At the r²SCAN+U level, CeCrF5 in C2/c shows a number of electrons in occupied 2p states per F atom of 5.6 and a DOS-weighted average of E − E_VBM over occupied F 2p states of -5.88 eV.

According to DFT-r2SCAN, Sr2Au3SnGe4 in P-4m2 has a number of electrons in occupied 5d states per Au atom of 9.6, a normalized first moment of the occupied Au 5d projected density of states about E_F of -5.18 eV, a number of electrons in occupied 5s states per Sn atom of 1.5, a normalized first moment of the occupied Sn 5s projected density of states about E_F of -7.53 eV, a number of electrons in occupied 5p states per Sn atom of 2.6 and a normalized first moment of the occupied Sn 5p projected density of states about E_F of -4.24 eV.

At the r²SCAN+U level, Li2MnSn3O8 in R-3m shows a number of electrons in occupied 2p states per O atom of 5.1 and a DOS-weighted average of E − E_VBM over occupied O 2p states of -3.79 eV.

At the DFT-r2SCAN level, Co3AuSi6 in R-3m shows a number of electrons in occupied 3d states per Co atom of 8.1, a normalized first moment of the occupied Co 3d projected density of states about E_F of -2.18 eV, a number of electrons in occupied 5d states per Au atom of 9.6, a normalized first moment of the occupied Au 5d projected density of states about E_F of -4.91 eV, a number of electrons in occupied 3p states per Si atom of 2.8 and a normalized first moment of the occupied Si 3p projected density of states about E_F of -4.41 eV.